formula & space group & system & functional & remark & enthalpy of formation [eV per atom] \\
\hline
K2Pb2O3 & I213 & - & r²SCAN & - & -1.4 \\
MnAu2Ga & Fm-3m & - & OFR2 & - & -0.1 \\
Ba2F2ClBr & P4mm & - & PBEsol & - & -3.3 \\
Zn6S5O & Pm & - & HSE06 & - & -1.0 \\
SrZnInGe2 & Imm2 & - & optB88-vdW & - & -0.3 \\
Rb2AsPS4 & P1 & - & optPBE-vdW & - & -0.8 \\
CaAuAs & I41md & - & r²SCAN & doubtful: it includes the strain energy of another functional's geometry & -0.9 \\
ordered Ba0.5Sr0.5Cl2 & P4/mmm & 1/1 superlattice & LDA & - & -2.9 \\